Simulation summary

crystal, space group, method, magnetic moment [Bohr magnetons per atom]
ScFeB4, Cmmm, DFT-r2SCAN, 0.0
LiBeSb, No. 160, r²SCAN+rVV10, 0.0
Zr3ReOs2Sn3, No. 189, DFT-r2SCAN, 0.0
Na2TiO3, No. 15, DFT-r2SCAN, 0.0
BaSr2Bi4I2, I4/mmm, rev-vdW-DF2, 0.0
Cu4InSn, F-43m, DFT-r2SCAN, 0.0
Li3H(OH)2, No. 139, rev-vdW-DF2, 0.0
SrRh2As2, I4/mmm, DFT-r2SCAN, 0.0